Simulation summary

the Hf2FeCu(110) surface (P4/mmm, tetragonal) (4.4-Å-thick slab) was studied in HSE12 (remark: doubtful: it includes the strain energy of another functional's geometry), where its surface formation energy equals 1.78 J/m2.
Within PBEsol, the Ca6AuSb2(10-10) surface (P-62m, hexagonal) (21.3-Å-thick slab) is found to have a surface formation energy of 0.61 J/m2.
Within r2SCAN, the (100) surface of NbRh2Zn (I4/mmm) (4.0 Å film) is found to have a surface formation energy of 2.31 J/m2.
the Li2NiO3(010) surface (C2/m, monoclinic) (4.2-Å-thick slab) was studied in PET-OMat-S (machine-learned potential), where its surface formation energy equals 1.92 J/m2.
The (100) surface of Ga2BN2P (Imm2) (6.4 Å film) was studied in PET-MAD-S 1.6 (machine-learned potential), where its surface formation energy equals 1.20 J/m2.
Within r2SCAN+SOC, the (001) surface of PdBiSe (P213) (9.6 Å film) (remark: doubtful: it includes the strain energy of another functional's geometry) is found to have a surface formation energy of 0.48 J/m2.
the FePt2Ni6(001) surface (C2/m, monoclinic) (14.4-Å-thick slab) was studied in EAM (force field), where its surface formation energy equals 3.17 J/m2.
Within PBEsol, the Sc4AsS3(100) surface (I4/mmm, tetragonal) (7.8-Å-thick slab) is found to have a surface formation energy of 0.64 J/m2.
the YWN3(100) surface (Ama2, orthorhombic) (3.7-Å-thick slab) was studied in PBEsol, where its surface formation energy equals 1.25 J/m2.
the MgNbRuAl(110) surface (F-43m, cubic) (17.7-Å-thick slab) was studied in r2SCAN+rVV10 (remark: doubtful: it includes the strain energy of another functional's geometry), where its surface formation energy equals 2.26 J/m2.
the Ta5W2(0001) surface (R-3m, rhombohedral) (19.5-Å-thick slab) was studied in HSE06 (remark: doubtful: it includes the strain energy of another functional's geometry), where its surface formation energy equals 3.57 J/m2.
Within PET-OMat-S (machine-learned potential), the LiCeSn2(001) surface (Cmcm, orthorhombic) (6.8-Å-thick slab) is found to have a surface formation energy of 0.50 J/m2.
Within WC, the rocksalt plutonium monoantimonide(001) surface (9.2-Å-thick slab) (remark: doubtful: it includes the strain energy of another functional's geometry) is found to have a surface formation energy of 0.74 J/m2.
Within PBEsol, the ZrNbO4(001) surface (C2/m, monoclinic) (19.2-Å-thick slab) (remark: doubtful: a missing or small moment may come from starting with too little spin, or none) is found to have a surface formation energy of 0.65 J/m2.
The (11-20) surface of V2CGe (R3m) (7.4 Å film) was studied in SevenNet-l3i5 (machine-learned potential), where its surface formation energy equals 2.29 J/m2.
Within LDA+U, the Rb2CuCl2Br2(001) surface (Cmce, orthorhombic) (10.7-Å-thick slab) (remark: doubtful: it includes the strain energy of another functional's geometry) is found to have a surface formation energy of 0.20 J/m2.
Within PBEsol, the (101) surface of Mg2Sn5 (P4/mbm) (7.7 Å film) is found to have a surface formation energy of 0.59 J/m2.
Within PBEsol, the (110) surface of Y5CuGa4 (P4/mmm) (7.4 Å film) is found to have a surface formation energy of 1.19 J/m2.
the L12-ordered AgCu3(111) surface (8.6-Å-thick slab) was studied in MACE-MPA-0 (machine-learned potential), where its surface formation energy equals 0.97 J/m2.
the FeCoNi(001) surface (Pnma, orthorhombic) (11.2-Å-thick slab) was studied in r2SCAN (remark: doubtful: the cells may differ in a second way, such as a distortion that only some of them made, so their differences needn't come from the stated change), where its surface formation energy equals 2.03 J/m2.
Within HSE06, the Ta2NbW3(010) surface (Cmmm, orthorhombic) (20.4-Å-thick slab) (remark: doubtful: it includes the strain energy of another functional's geometry) is found to have a surface formation energy of 3.11 J/m2.
Within PBEsol, the (100) surface of Bi3Sb2Te2 (C2/m) (14.4 Å film) is found to have a surface formation energy of 0.24 J/m2.
the InNiGe(110) surface (F-43m, cubic) (8.4-Å-thick slab) was studied in PET-OMat-S (machine-learned potential), where its surface formation energy equals 0.83 J/m2.
the Hf2NbC3(001) surface (I4/mmm, tetragonal) (20.4-Å-thick slab) was studied in PET-OMAD-S (machine-learned potential), where its surface formation energy equals 1.81 J/m2.
Within r2SCAN, the dipotassium ditelluride(11-20) surface (P6_3/mmc, hexagonal) (11.1-Å-thick slab) is found to have a surface formation energy of 0.26 J/m2.
the BiGaO3(001) surface (P2_1/c, monoclinic) (11.3-Å-thick slab) was studied in HSE06, where its surface formation energy equals 0.39 J/m2.
the WSnS3Se(110) surface (Imm2, orthorhombic) (10.2-Å-thick slab) was studied in mBEEF (remark: doubtful: it includes the strain energy of another functional's geometry), where its surface formation energy equals 0.19 J/m2.
the SrCaAuAg(110) surface (F-43m, cubic) (5.2-Å-thick slab) was studied in WC (remark: doubtful: it includes the strain energy of another functional's geometry), where its surface formation energy equals 0.53 J/m2.
The (10-10) surface of Ca3Mg4 (P63/m) (8.1 Å film) was studied in TM (remark: doubtful: it includes the strain energy of another functional's geometry), where its surface formation energy equals 0.74 J/m2.
The (010) surface of MoRuNi (P21/m) (4.2 Å film) was studied in PET-OMat-S (machine-learned potential), where its surface formation energy equals 2.31 J/m2.
Within PBEsol, the (110) surface of MnRhTe (F-43m) (8.6 Å film) is found to have a surface formation energy of 1.06 J/m2.
the Sc4RhAu2Ag(10-10) surface (R-3m, rhombohedral) (5.4-Å-thick slab) was studied in SevenNet-l3i5 (machine-learned potential), where its surface formation energy equals 0.88 J/m2.